{"compound": "amorphous SiO2 with 4.1 Si-CH3 per nm²", "system": "reaction Mo(CO)6 → MoC6O6(CH3)* (in which the surface's Si-C bond parts, with what it took from the surface in brackets), 1.45 nm² cell, gas at 10 Pa", "method": "transition-state theory on HSE06-D3(BJ)//r2SCAN+rVV10", "remark": "r2SCAN+rVV10 missed its lab check on sticking probabilities; may include the release of crowding strain; one patch of a glass that a learned potential made; the slab may have a lower form; with estimated vibrations", "log10(k/s⁻¹) from the adsorbed state at 250 °C": -21.1}
{"compound": "dissociation of adsorbed Co(CH₂CHCH₂) into adsorbed Co(CH₂CHCH) and H on the Co/Si-terminated CoSi(100) surface", "method": "RPBE//rev-vdW-DF2", "remark": "this method puts whole depositions too far uphill", "reaction energy with each species adsorbed separately [eV]": 0.56}
{"compound": "low-density non-crystalline InGaZnO₄ (mass density 5.53 g/cm³)", "system": "In atom (bonded to 5 O; to 6 O without the defect; 2.64 Å from the defect) at an O vacancy holding one H (charge -1; as H on metal; the missing O was bonded to 2 In and 1 Ga; nearest metals Ga at 2.0 Å, In at 2.6 Å, In at 2.9 Å, Ga at 2.9 Å and Zn at 3.3 Å)", "method": "HSE06 on r2SCAN geometries", "remark": "such values missed their lab check, which had only other elements; a learned potential made the glass; metals trap two of the electrons, and in HSE06 such forms are almost never as stable as charge +1", "¹¹⁵In NQCC (C_Q) [MHz]": 239}
{"compound": "rhombohedral Al₂O₃", "space_group": "R-3c", "system": "corundum phase, under isotropic tensile stress", "method": "DFT-r2SCAN", "lowest phonon frequency at 6% mean linear strain (small-supercell wavevectors, translational modes excluded, negative if imaginary) [THz]": 4.49, "lowest phonon frequency at 8% mean linear strain (small-supercell wavevectors, translational modes excluded, negative if imaginary) [THz]": 3.26}
{"compound": "CNb₂Sn MAX phase", "space_group": "P6₃/mmc", "method": "DFT-r2SCAN", "remark": "not checked against measurements", "PDOS_C-p(E_F)/ΣPDOS(E_F) [%]": 6}
{"compound": "MoH(CO)₄(g) dissociating to MoH(CO)₃(g) and CO(g)", "method": "PBE0-D3(BJ)//ωB97X-D3(BJ)", "remark": "not checked against measurements", "bond cleavage energy at 0 K [eV]": 1.66}
{"compound": "c-BN", "system": "Fe_B defect, neutral defect with 5 unpaired electrons, concentration 1 × 10²⁰ cm⁻³", "method": "PBEsol (partly with r2SCAN force constants) + T-matrix and Boltzmann transport", "remark": "the same calculation in r2SCAN missed its lab check; leaves out scattering by the defect's spin or reorientation", "average phonon-defect relaxation rate 1/τ at 3 THz, force-constant change only [ns⁻¹]": 0.16, "average phonon-defect relaxation rate 1/τ at 4 THz, force-constant change only [ns⁻¹]": 0.53, "average phonon-defect relaxation rate 1/τ at 6 THz, force-constant change only [ns⁻¹]": 3.3, "average phonon-defect relaxation rate 1/τ at 8 THz, force-constant change only [ns⁻¹]": 16, "average phonon-defect relaxation rate 1/τ at 12 THz, force-constant change only [ns⁻¹]": 190, "average phonon-defect relaxation rate 1/τ at 16 THz, force-constant change only [ns⁻¹]": 120}
{"compound": "bare W(110) slab", "system": "bis(ethylbenzene)molybdenum adsorbed on a full inhibitor layer of acetic acid (bound by AcOH → C2H3O2* + ½ H2; 7.4 per nm²), less one molecule per cell,, simulation cell cross-section 1.48 nm²", "method": "transition-state theory on optB88-vdW//r2SCAN+rVV10", "remark": "not checked against measurements; with estimated vibrations", "log10 of the rate constant for non-dissociative desorption in s⁻¹ at 150 °C": 10.3, "log10 of the rate constant for non-dissociative desorption in s⁻¹ at 250 °C": 11.8, "log10 of the rate constant for non-dissociative desorption in s⁻¹ at 350 °C": 12.9}
{"compound": "hydrogenated amorphous silicon carbonitride (a-SiCN:H, 39 at.% H, Si₃₆N₂₂C₂₈H₅₄ cell)", "system": "reaction Si-C + CH3OH → Si-OCH3 + H-C of one molecule with one Si-C bond, in the activated complex, from one site chosen for its low-lying saddle point, scissile bond 1.96 Å, target Si with a first shell of 1 N and 3 C, leaving C with 1 H and 3 Si at 102°, 111° and 121° to the scissile bond", "method": "r2SCAN+rVV10", "remark": "the glass is a bond-switching model", "QTAIM charge of the attacked Si center [e]": 2.84, "Bader effective charge of the departing C atom [e]": -1.88, "AIM charge on the oxygen atom from the reactant molecule [e]": -1.34, "net atomic charge of the transferred H from Bader analysis [e]": 0.65}
{"compound": "second transition state for cleavage of the Ge–Si bond in the SiGe cluster model Ge(SiH₃)(OH)₂-SiH₃ by HF₂⁻ in water", "system": "4 further explicit waters, etchant at 1 mol/L, direct path with no adduct; at this point: 2 H transfers", "method": "B3LYP-D4/C-PCM", "interatomic distance r(Ge-Si) for the bond to the departing group [Å]": 4.097, "unsigned wavenumber of the imaginary mode [1/cm]": 894}
{"compound": "(100)-oriented Si₀.₅Ge₀.₅ in the 2×1 dimer reconstruction with one chemisorbed H at every dimer atom", "system": "surface Si atom (bonded to H, Si and Ge, and to C of the adsorbate; 0.1 Å above the adsorbate-free surface's top heavy atom) beside reacted AlMe3 (split into C2H6Al (on Ge) and CH3 (on Si)), adsorbed at a surface density of 0.82 × 10¹⁴ per cm²", "method": "r2SCAN+rVV10", "remark": "one random arrangement of the alloy; other products may be lower", "Si-H bond distance [Å]": 1.53, "silicon–silicon bond length [Å]": 2.34, "Si-Ge bond distance [Å]": 2.38, "interatomic distance of the Si-C bond (substrate to adsorbate) [Å]": 1.87}
{"compound": "wurtzite AlN", "system": "Si_N defect, charge +2, spin 3/2, about C3v symmetry, nucleus: N with 4 Al at 1.84 to 1.91 Å, 3.17 Å from the atom with the most spin, mean of 6 alike", "method": "PBEsol on HSE06 geometries", "isotropic part of the nitrogen-14 hyperfine tensor [MHz]": 2.65, "¹⁴N dipolar HFCC A_dip (A∥ = A_iso + 2A_dip) [MHz]": 1.26, "C_Q(¹⁴N) [MHz]": 0.21, "spin density integrated over the atom's Voronoi cell [electrons]": 0.070}
{"compound": "amorphous ternary oxide containing indium and zinc in a mole ratio of 1 to 1", "system": "O atom (bonded to 3 In and 1 Zn; 2.43 Å from the defect) at interstitial H (charge -1; as H on metal; nearest metals In at 1.8 Å, In at 2.0 Å, In at 2.9 Å, In at 2.9 Å and In at 3.0 Å)", "method": "DFT-r2SCAN", "remark": "not checked against measurements; a learned potential made the glass; usually not the lowest form at this charge; without the cell's charged background, about 0.2 eV higher per unit of positive charge; with the core hole its sign may differ", "O 1s XPS binding energy shift (initial-state approximation) referenced to the mean of all O sites in the defect-free film [eV]": -0.40, "change in the atom's initial-state O 1s binding energy on introducing the defect [eV]": -0.12}
{"compound": "BO adsorbed on Si-terminated NiSi2(111)", "method": "rev-vdW-DF2", "remark": "this method missed its lab check", "E_form (ref. BH₃(g), H₂O(g), H₂(g)) [eV]": -1.34}
{"compound": "gaseous RuOF4", "system": "name: tetrafluorooxoruthenium", "method": "B2GP-PLYP-D3(BJ)//ωB97X-D3(BJ)", "remark": "not checked against measurements", "electron affinity (vertical) [eV]": 3.03}
{"compound": "β-Si₃N₄(0001) surface with 6.0 NH₂ groups and 6.0 NH groups per nm²", "system": "etch step (*N)ZrF3 + H2O(g) → *NH + ZrF3(OH)(g) (H2O breaking the last Zr-N back bond; once the site has reacted with 2 HF; Zr in place of the reacting Si atom; the site also has a dative bond to *NH2), supercell cross-section 1.50 nm²", "method": "HSE06-D3(BJ)//r2SCAN+rVV10", "remark": "r2SCAN+rVV10 missed its lab check on barriers", "activation energy E_a with respect to the adsorbed reactant state [eV]": 0.60, "transition-state energy minus the sum of the isolated reactant energies [eV]": 0.17, "ΔE‡_rev (adsorbed products → TS) [eV]": 0.96, "overall barrier height (greatest energy of any state above any preceding one, desorption steps included) [eV]": 1.80}
{"compound": "gas-phase reaction Al(CH3CH(CH2)CH3)Br2 → AlHBr2 + CH3C(CH2)CH3", "method": "ωB97M(2)//PBE0-D3(BJ)", "remark": "the same calculation in ωB97M-V missed its lab check on main-group barriers", "activation enthalpy at 298 K (one step) [kJ/mol]": 119.4}
{"compound": "SiO adsorbed on the Ni/Si termination of NiSi(111)", "method": "detailed balance with unit sticking on rev-vdW-DF2", "remark": "this method missed its lab check on binding energies", "log10 of the thermal desorption rate constant k_des in s⁻¹ at 200 °C": -15.4, "log10 of the thermal desorption rate constant k_des in s⁻¹ at 300 °C": -9.7, "log10 of the thermal desorption rate constant k_des in s⁻¹ at 400 °C": -5.8}
{"compound": "amorphous In-Ga oxide (In:Ga = 1:5)", "system": "O atom (bonded to 1 In and 2 Ga; 2.87 Å from the defect) at an O vacancy (charge +2; the missing O was bonded to 3 Ga; nearest metals Ga at 1.7 Å, Ga at 2.1 Å, Ga at 2.2 Å, Ga at 2.4 Å and Ga at 3.2 Å)", "method": "DFT-r2SCAN", "remark": "such values missed their lab check; a learned potential made the glass", "¹⁷O quadrupole coupling constant (C_Q) [MHz]": 5.75, "quadrupolar asymmetry parameter η_Q": 0.85}
{"compound": "gas-phase dissociation AlEt → Al + C2H5", "method": "PBE0-D3(BJ)//ωB97X-D3(BJ)", "remark": "not checked against measurements", "bond cleavage energy at 0 K [eV]": 2.63}
{"compound": "pre-reaction complex of the gas-phase ligand exchange MoOF₄ + Al(CH₃)₃ → MoO(CH₃)F₃ + Al(CH₃)₂F", "system": "in the singlet electronic state", "method": "ωB97M-V//ωB97X-D3(BJ)", "remark": "not checked against measurements", "enthalpy relative to the separated reactants at 298 K [kJ/mol]": -26.2}
{"compound": "surface reaction CH₃NH(a) → CH₂NH(a) + H(a) on the N termination of ε-TaN(10-11)", "method": "optB88-vdW//rev-vdW-DF2", "remark": "the same calculation in rev-vdW-DF2 missed its lab check", "E_a from the adsorbed reactant [eV]": 1.02}
{"compound": "amorphous indium gallium zinc oxide with an atomic ratio of In:Ga:Zn = 5:1:6", "system": "Zn atom (bonded to 4 O; 4.00 Å from the defect) at an O vacancy holding two H (charge 0; as two H on metals; the missing O was bonded to 2 In and 1 Ga; nearest metals Ga at 1.8 Å, In at 2.1 Å, Zn at 3.0 Å, In at 3.2 Å and Zn at 3.4 Å)", "method": "DFT-r2SCAN", "remark": "not checked against measurements; a learned potential made the glass; includes a lasting rearrangement of the glass; with the core hole its sign may differ", "Zn 1s XPS binding energy shift (initial-state approximation) referenced to the mean of all Zn sites in the defect-free film [eV]": -0.07, "change in the atom's initial-state Zn 1s binding energy on introducing the defect [eV]": -0.19}
{"compound": "Si–N scission of a water-solvated silicon nitride cluster (Si(NHSiH₃)₂(NH₂)-NH₂) by HF in combination with the H₃O⁺ cation", "system": "microsolvated by 3 additional H2O, c(preassociated etchant) = 1 mol/L, associative path", "method": "PBE0-D3(BJ)/SMD//B3LYP-D4", "remark": "this method missed its lab check; rough, as its top isn't a saddle; ωB97M-V's Si-N barriers are far below those from measured etch rates", "activation free energy at 25 °C (largest rise from the reactants or any earlier minimum) [kJ/mol]": 43.3, "log10 of the reaction rate per bond in 1/s from the Eyring equation at 25 °C with the preassociated etchant complex at 1 M": 5.2}
{"compound": "magnesium- and titanium-codoped wurtzite AlN, with 16.7% and 16.7% of cation sites occupied, respectively", "system": "(0001) film, ε_xx = ε_yy = +1%, single SQS cell (Al₃₂Mg₈Ti₈N₄₈)", "method": "DFT (LDA)", "remark": "not checked against measurements", "κ_⊥ (static, perpendicular to c, fixed strain)": 9.90, "static dielectric tensor component ε_33 at fixed strain": 12.99}
{"compound": "a-HfO₂ with an OH site density of 6.7 sites/nm²", "system": "(cyclopentadienyl)tris(dimethylamido)zirconium adsorbed, simulation cell cross-section 1.19 nm²", "method": "transition-state theory on optB88-vdW//r2SCAN+rVV10", "remark": "not checked against measurements; includes a rearrangement of the surface; one patch of a glass that a learned potential made", "Arrhenius E_des for intact molecular desorption at 250 °C [eV]": 1.63, "log10 of the rate constant for non-dissociative desorption in s⁻¹ at 150 °C": 2.9, "log10 of the rate constant for non-dissociative desorption in s⁻¹ at 250 °C": 6.6, "log10 of the rate constant for non-dissociative desorption in s⁻¹ at 350 °C": 9.2, "log10 of the rate constant for non-dissociative desorption in s⁻¹ at 450 °C": 11.0}
{"compound": "gas-phase dissociative ionization e⁻ + GaMe(Me-amd) → Ga(Me-amd) + CH3⁺ + 2 e⁻", "system": "Me-amd: N,N'-dimethylacetamidinato", "method": "r2SCAN-D4//ωB97X-D3(BJ)", "remark": "not checked against measurements", "0 K thermochemical limit for the reaction [eV]": 11.46}
{"compound": "wurtzite ZnO with Ga on 8.33% of the cation sites and compensating vacancies on 4.17% of the cation sites", "system": "stress-free, one quasi-random Zn42Ga4O48 cell", "method": "DFT-HSE06", "remark": "not checked against measurements", "κ_⊥ (static, perpendicular to c, fixed strain)": 8.14, "static dielectric tensor component ε_33 at fixed strain": 9.56}
{"compound": "cubic Cu", "space_group": "Fm-3m", "system": "Ta_Cu defect, supercell size: 108 sites", "method": "DFT-r2SCAN", "local magnetic moment on Ta [μ_B]": 0.00}
{"compound": "anatase TiO₂ supercell of 8 formula units with 2 Al and 1 Mo substituting for Ti", "system": "lowest-energy configuration in the search, zero-stress geometry, symmetry Cm", "method": "HSE06 on r2SCAN+rVV10 geometries", "remark": "not checked against measurements", "calculated band gap E_g [eV]": 3.42}
{"compound": "amorphous indium gallium zinc oxide with an atomic ratio of In:Ga:Zn = 1:4:1", "system": "O atom (bonded to 1 In and 3 Ga; 3.87 Å from the defect) at an O vacancy (charge +2; the missing O was bonded to 3 Ga; nearest metals Ga at 2.0 Å, Ga at 2.1 Å, Ga at 2.2 Å, Ga at 2.9 Å and Ga at 3.5 Å)", "method": "DFT-r2SCAN", "remark": "not checked against measurements; a learned potential made the glass; includes a lasting rearrangement of the glass; without the cell's charged background, about 0.2 eV higher per unit of positive charge; with the core hole its sign may differ", "O 1s XPS binding energy shift (initial-state approximation) referenced to the mean of all O sites in the defect-free film [eV]": 0.39, "change in the atom's initial-state O 1s binding energy on introducing the defect [eV]": 0.28}
{"compound": "unmodified molybdenum (110)", "system": "ordered monolayer of the alkyne C10H18 (R-C≡CH → RCC* + ½ H2, R = octyl), 1-molecule cell, 3.58 molecules/nm²", "method": "rev-vdW-DF2", "remark": "this kind of calculation missed its lab check", "z_max(molecules) − z_max(uncoated surface), excluding H atoms [Å]": 8.6}